{"compound": "baddeleyite-type TaNO", "system": "(001)-oriented surface, thickness t = 5.2 Å", "method": "PBE", "surface energy [J/m^2]": 1.33}
{"compound": "ordered Mg0.75Zn0.25O", "space_group": "C2/m", "system": "(010)-oriented surface, thickness t = 4.5 Å", "method": "PBEsol", "surface energy [J/m^2]": 2.23}
{"compound": "NaTaO3", "space_group": "Cmcm", "system": "(100)-oriented surface, thickness t = 14.4 Å", "method": "CHGNet 0.3.0 (machine-learned potential)", "surface energy [J/m^2]": 0.28}
{"compound": "Li2CuAlAs2", "space_group": "R3m", "system": "(11-20) surface, 8.3 Å film", "method": "PW91", "remark": "doubtful: it includes the strain energy of another functional's geometry", "surface energy [J/m^2]": 0.46}
{"compound": "CoCuAl2", "space_group": "Pmn21", "system": "(100)-oriented surface, thickness t = 8.3 Å", "method": "PBEsol", "surface energy [J/m^2]": 1.56}
{"compound": "C54 TiGe2", "space_group": "Fddd", "system": "(010) surface, 6.4 Å film", "method": "PBE", "surface energy [J/m^2]": 1.19}
{"compound": "Y2Re2AlSb", "space_group": "Amm2", "system": "(010)-oriented surface, thickness t = 8.4 Å", "method": "PBEsol", "surface energy [J/m^2]": 1.76}
{"compound": "ordered Co2Hf0.5Zr0.5Si2", "space_group": "C2/m", "system": "(010)-oriented surface, thickness t = 3.7 Å", "method": "r2SCAN", "surface energy [J/m^2]": 2.58}
{"compound": "Y3Au2", "space_group": "P4/mbm", "system": "(100)-oriented surface, thickness t = 8.0 Å", "method": "r2SCAN", "remark": "doubtful: it includes the strain energy of another functional's geometry", "surface energy [J/m^2]": 1.28}
{"compound": "Mg3SeTe2", "space_group": "P63mc", "system": "(10-10)-oriented surface, thickness t = 11.7 Å", "method": "PBE", "surface energy [J/m^2]": 0.29}
{"compound": "alpha-quartz SiO2", "space_group": "P3221", "system": "(0001) surface, 5.5 Å film", "method": "LAK", "remark": "doubtful: it includes the strain energy of another functional's geometry", "surface energy [J/m^2]": 2.60, "measured": "SiO2 (quartz, P3121): mean surface energy 0.78 J/m² (powder)"}
{"compound": "SrGa4", "space_group": "I4/mmm", "system": "(100)-oriented surface, thickness t = 6.6 Å", "method": "PBE", "remark": "doubtful: it includes the strain energy of another functional's geometry", "surface energy [J/m^2]": 0.60}